Computed values

Task: estimate the DFT-r2SCAN result for SrMoF6 [R-3, No. 148].
Answer: net spin moment 0.25 μB per atom

Q: What does PBEsol+SOC give for CrMn2I6 [C2/m, No. 12] (biaxially strained by +1% in the (001) plane)?
A: The net spin moment is 1.56 μB per atom.

Task: estimate the DFT-HSE06 result for CoCuAuAgSn4 [Cm, No. 8].
Answer: net spin moment 0.15 μB per atom

Q: What does TM give for TiTaCo4Ag2 [P-4m2, No. 115]?
A: The net spin moment is 0.10 μB per atom.

Task: estimate the DFT-HSE06 result for MnFe4Co2Pd [I4/mmm, No. 139].
Answer: net spin moment 2.51 μB per atom

Q: What does rSCAN give for Nb3MnFe2 [P4/mmm, No. 123]?
A: The net spin moment is 0.38 μB per atom.

Task: estimate the DFT-PBEsol result for ScCo2Ga [Cmcm, No. 63].
Answer: net spin moment 0.25 μB per atom
In the lab, ScCo2Ga (Fm-3m) shows a saturation moment per atom of 0.125 μB (at 4.2 or 5 K).

Task: estimate the DFT (LDA) result for MgVS2 [C2/m, No. 12].
Answer: net spin moment 0.00 μB per atom

Task: estimate the DFT-HSE06 result for Mg2LaSmCu4 [P-6m2, No. 187] (+1% axial strain in the [0001] direction).
Answer: net spin moment 0.77 μB per atom

Q: What does DFT-r2SCAN give for Cs2MoBr5I [I4mm, No. 107] (biaxially strained by -0.75% in the (001) plane)?
A: The net spin moment is 0.22 μB per atom.

Task: estimate the DFT-r2SCAN result for FeGe2 [I4/mcm] (+1.5% shear strain between [110] and [001]).
Answer: net spin moment 0.56 μB per atom

Q: What does N12 give for SrVAlS4 [P4/nbm, No. 125]?
A: The net spin moment is 0.29 μB per atom.

Q: What does DFT-PBEsol give for FeB [Pnma, No. 62] ((010)-layered antiferromagnetic order)?
A: The net spin moment is 0.00 μB per atom.
In experiments on FeB (Pnma), the saturation moment per atom is 0.56 μB (extrapolated to 0 K).

Q: What does PBEsol+SOC give for Sr3Fe3Si2NbO14 [P321] (spins up-up-down)?
A: The net spin moment is 0.22 μB per atom.

Q: What does DFT-PBEsol give for Sc5Co4In [P4/mmm] (remark: doubtful)?
A: The net spin moment is 0.12 μB per atom.

Task: estimate the LDA+SOC result for NpCuSe2 [P2_1/c, No. 14].
Answer: net spin moment 0.89 μB per atom

Task: estimate the DFT (LDA) result for FeMg6Ge2 [P-62m, No. 189].
Answer: net spin moment 0.20 μB per atom

Task: estimate the PBEsol+SOC result for Ce2GeCl2 [P-3m1, No. 164] (pressurized to 2 GPa).
Answer: net spin moment 0.34 μB per atom

Q: What does DFT-PBEsol give for Fe3Co3Ni [I4mm, No. 107] (biaxially strained by +2.4% in the (110) plane)?
A: The net spin moment is 1.82 μB per atom.

Q: What does OFR2 give for Ti2CrCN2 [Fmm2] (at 8 GPa)?
A: The net spin moment is 0.00 μB per atom.

Q: What does DFT (LDA) give for ZrCrAs [Pnma, No. 62] (fixed ZrCrP cell)?
A: The net spin moment is 0.00 μB per atom.

Task: estimate the HSE06+D3 result for MoClI3 [P6_3mc, No. 186].
Answer: net spin moment 0.40 μB per atom

Q: What does r2SCAN+rVV10 give for Ge2MnTe4 [R-3m, No. 166] (biaxially strained by +1% in the (0001) plane)?
A: The net spin moment is 0.50 μB per atom.

Task: estimate the DFT-HSE06 result for NiCo2HfO6 [R3, No. 146].
Answer: net spin moment 0.20 μB per atom